Task: estimate the DFT-r2SCAN result for monoclinic intermetallic Y$_4$Cu$_3$AgSn$_2$ in Cm.
Answer: Cu–neighbour distance averaged over the 9 closest atoms 2.866 angstrom and Ag–neighbour distance averaged over the 9 closest atoms 2.899 angstrom